Computed values

[PBEsol] I1 La1 Li1 N1 (R3m, no. 160): static ε_r = 13.7